Compound, Case, Theory, Remark, Result
CCC(ads) on IrAl(110) with Al/Ir termination, -, rev-vdW-DF2, this method missed its lab check, formation energy (against CH4(g) and H2(g)) 6.14 eV
F on O's site in amorphous In-Zn oxide (In:Zn = 1:5), "at an O site originally bonded to Zn at 1.96 Å, Zn at 1.98 Å, Zn at 2.00 Å, In at 2.23 Å, Fermi level at the conduction band minimum, against ½F2 and ½O2", hybrid DFT (HSE06), a learned potential made the glass; not checked against measurements; one site in one model; in a larger cell the conduction band may take its electrons, formation energy (charge -1) 1.23 eV
interstitial F in a non-crystalline In-Ga-Zn mixed oxide (In:Ga:Zn = 10:1:1 by moles of metal), "mean over sites, E_F = E_c, versus ½F2", DD-PBE0, a learned potential made the glass; not checked against measurements, formation energy (charge -1) -3.10 eV
"CH3CC adsorbed on RhSi(011) (MnP type, b < a < c setting) with Si termination", -, RPBE//rev-vdW-DF2, the same calculation in rev-vdW-DF2 missed its lab check, formation energy (against CH4(g) and H2(g)) 4.48 eV
oxygen vacancy near the a-SiO2/a-InGaZnO4 interface, "1.2 Å into a-InGaZnO4 from interface 2, 3 In neighbors, E_F = E_VBM(a-InGaZnO4), O2 molecule reference", hybrid DFT (HSE06), one site in one model; not checked against measurements, formation energy (charge +1) 1.50 eV; formation energy (charge 0) 3.28 eV
CH2C(C)CH2 adsorbed on Si-terminated tetragonal MoSi2(112), -, rev-vdW-DF2, this method missed its lab check, formation energy (against CH4(g) and H2(g)) 3.83 eV
CCHC on O/Rh(211) at an O precoverage of 19.7 atoms/nm², supercell area of 1.07 nm², rev-vdW-DF2, "this method missed its lab check on clean surfaces; the surface itself rearranges; the layer rearranges into a higher form than its reference, and a lower one may exist; may include a further rebuilding of the surface", formation energy (against CH4(g) and H2(g)) 5.63 eV; change in adsorption energy from the clean surface (positive if weaker) 2.32 eV
Cl on O's site in amorphous In-Ga-Zn oxide (In:Ga:Zn = 1:2:1), "mean over sites, Fermi level at the conduction band minimum, against ½Cl2 and ½O2", HSE06 (relaxed in HSE06), a learned potential made the glass; not checked against measurements, formation energy (charge +1) 1.71 eV
adsorbed CHOH on Sc–Si-terminated ScSi(010) (lattice constants ordered c < a < b), -, RPBE//rev-vdW-DF2, the same calculation in rev-vdW-DF2 missed its lab check, "formation energy (against CH4(g), H2O(g) and H2(g)) 2.32 eV"
HCO on Ru(10-11), -, optB88-vdW//rev-vdW-DF2, the same calculation in rev-vdW-DF2 missed its lab check, "formation energy (against CH4(g), H2O(g) and H2(g)) 0.56 eV"
CN on the Ni/Si-terminated NiSi(010) surface (b < a < c setting), -, r²SCAN+rVV10//rev-vdW-DF2, the same calculation in rev-vdW-DF2 missed its lab check, "formation energy (against CH4(g), NH3(g) and H2(g)) 2.22 eV"
interstitially incorporated O2 molecule in amorphous gallium-zinc oxide (Ga:Zn molar ratio of 2:1), "site next to a void, relaxing at q = 0 to triplet O2 with no O–metal bonds, Fermi level at the CBM, referenced to gas-phase O2", HISS, "a learned potential made the glass; not checked against measurements, and a related check on crystals missed; without dispersion; one site in one model", formation energy (charge 0) 0.35 eV; formation energy (charge -1) -0.69 eV; formation energy (charge -2) -1.79 eV
interstitial O in amorphous In-Zn oxide (In:Zn = 1:1), "at a site where it rests at charge 0 as a peroxide ion, with O bonded to Zn at 2.04 Å, In at 2.21 Å, Zn at 2.27 Å, and O bonded to Zn at 2.07 Å, In at 2.17 Å, Zn at 2.28 Å, Fermi level at the conduction band minimum, against ½O2", HISS, "a learned potential made the glass; not checked against measurements, and a related check on crystals missed; a single hole may be bound too weakly; one site in one model", formation energy (charge -1) -0.12 eV
Cl dopant at the O site of amorphous In-Ga-O with cation ratio In:Ga = 1:5, "in place of an O atom that was bonded to Ga at 1.85 and 1.86 Å and In at 2.18 Å, Fermi level at the bottom of the conduction band, with 1/2 Cl2 and 1/2 O2 as references", HSE06 (relaxed in HSE06), a learned potential made the glass; not checked against measurements; one site in one model, formation energy (charge +1) 2.42 eV
H2 as a molecular interstitial in an amorphous In2O3 matrix, "averaged over sites adjacent to voids, E_F at the CBM, relative to H2 gas", hybrid DFT (HSE06), a learned potential made the glass; not checked against measurements, "formation energy (charge 0, where H2 stays whole) 0.25 eV"
CH3CH2C on Pt(111), -, RPBE//rev-vdW-DF2, the same calculation in rev-vdW-DF2 missed its lab check, formation energy (against CH4(g) and H2(g)) 2.30 eV
interstitial oxygen in amorphous Ga2O3, "site relaxing to a peroxide at q = 0, d(O–Ga) = 1.88, 2.15 Å on the first O and 1.98, 2.08 Å on the second, E_F = E_CBM, μ_O = ½E(O2)", DFT (r2SCAN), "a learned potential made the glass; not checked against measurements, and a related check on crystals missed; one site in one model", formation energy (charge 0) 0.83 eV; formation energy (charge -2) -2.12 eV
Co(cyclo[CCHCHCHCH]) adsorbed on Co/Si-terminated CoSi(100) precovered with 15.4 Si per nm², supercell area of 1.17 nm², r²SCAN+rVV10//rev-vdW-DF2, the same calculation in rev-vdW-DF2 missed its lab check on clean surfaces; the surface itself rearranges; the slab's lower magnetic state isn't used, "formation energy (against Co(s), CH4(g) and H2(g)) 5.24 eV; change in adsorption energy from the clean surface (positive if weaker) -0.69 eV"
Cu(C2H4) on Cu(111), -, r²SCAN+rVV10//rev-vdW-DF2, the same calculation in rev-vdW-DF2 missed its lab check, "formation energy (against Cu(s), CH4(g) and H2(g)) 2.34 eV"
Al(Me-amd)I adsorbed on Al/Sc-terminated Al3Sc(111), "Me-amd: N,N'-dimethylacetamidinate", optB88-vdW//rev-vdW-DF2, the same calculation in rev-vdW-DF2 missed its lab check, "formation energy (against Al(s), CH4(g), NH3(g), HI(g) and H2(g)) 0.56 eV"
BCl2 on Co(0001), -, rev-vdW-DF2, this method missed its lab check, "formation energy (against HCl(g), BH3(g) and H2(g)) -2.75 eV"
CH3C(CH3)N on Mo(111), -, optB88-vdW//rev-vdW-DF2, the same calculation in rev-vdW-DF2 missed its lab check, "formation energy (against CH4(g), NH3(g) and H2(g)) 1.17 eV"
AlH2(ads) on RhAl(110) with Al/Rh termination, -, optB88-vdW//rev-vdW-DF2, the same calculation in rev-vdW-DF2 missed its lab check, formation energy (against Al(s) and H2(g)) -1.50 eV
F on O's site in amorphous In-Ga-Zn oxide (In:Ga:Zn = 1:1:2), "at an O site originally bonded to Zn at 1.97 Å, In at 2.12 Å, In at 2.17 Å, In at 2.30 Å, Fermi level at the conduction band minimum, against ½F2 and ½O2", DD-PBE0, a learned potential made the glass; not checked against measurements; one site in one model, formation energy (charge +1) -0.09 eV
F on O's site in amorphous InGaZnO4 of low density (5.24 g/cm³), "at an O site originally bonded to Zn at 1.99 Å, Zn at 2.00 Å, In at 2.05 Å, In at 2.16 Å, Fermi level at the conduction band minimum, against ½F2 and ½O2", hybrid DFT (HSE06), "a learned potential made the glass; not checked against measurements; one site in one model; the ion has left its site, so it's more like an interstitial near a neutral vacancy", formation energy (charge -1) -0.09 eV
"SiHCl on Ni-terminated δ-Ni2Si(100), axes b < a < c", -, rev-vdW-DF2, this method missed its lab check, "formation energy (against SiH4(g), HCl(g) and H2(g)) -2.15 eV"
O interstitial in amorphous In-Ga-O (In:Ga = 1:2), "at a site where it rests at charge 0 as a peroxide ion, with O bonded to Ga at 2.00 Å, In at 2.27 Å, and O bonded to Ga at 1.91 Å, Ga at 2.02 Å, Fermi level at the conduction band minimum, against ½O2", DD-PBE0, "a learned potential made the glass; not checked against measurements, and a related check on crystals missed; a single hole may be bound too weakly; one site in one model", formation energy (charge -1) -0.26 eV
interstitial F in a non-crystalline In-Ga-Zn mixed oxide (In:Ga:Zn = 1:3:2 by moles of metal), "site occupied as fluoride at defect charge -1, F bound 1.87 Å from Ga and 2.27 Å from Zn, electron chemical potential at the CBM, ½F2 reference state", HSE06 (relaxed in HSE06), a learned potential made the glass; not checked against measurements; one site in one model, formation energy (charge -1) -3.28 eV
one F atom replacing one O atom in amorphous In-Ga-Zn oxide (In:Ga:Zn atomic ratio 2:2:1), "O site originally coordinated by Ga (1.79 Å) and two In (2.10, 2.12 Å), E_F at the CBM, referenced to ½F2 and ½O2", DD-PBE0, a learned potential made the glass; not checked against measurements; one site in one model, formation energy (charge +1) -0.15 eV; formation energy (charge -1) 0.28 eV
interstitial N2 molecule in a-InGaZnO of composition In:Ga:Zn = 4:1:1, "at the edge of a void, where it stays intact as N2 at net charge 0, one N attached to Zn at 2.42 Å and the other with no metal neighbor, electron chemical potential at the CBM, N2 gas reservoir", DD-PBE0, a learned potential made the glass; not checked against measurements; without dispersion; one site in one model, formation energy (charge 0) 1.24 eV
interstitial O in amorphous In-Zn oxide (In:Zn = 5:1), "at a site where it rests at charge 0 as a peroxide ion, with O bonded to In at 2.31 Å, In at 2.36 Å, In at 2.42 Å, and O bonded to Zn at 2.06 Å, In at 2.20 Å, In at 2.39 Å, Fermi level at the conduction band minimum, against ½O2", DD-PBE0, "a learned potential made the glass; not checked against measurements, and a related check on crystals missed; one site in one model", formation energy (charge 0) 0.45 eV; formation energy (charge -2) -0.73 eV
CH3O adsorbed on Si-terminated NbSi2(10-12), -, optB88-vdW//rev-vdW-DF2, the same calculation in rev-vdW-DF2 missed its lab check, "formation energy (against CH4(g), H2O(g) and H2(g)) -0.37 eV"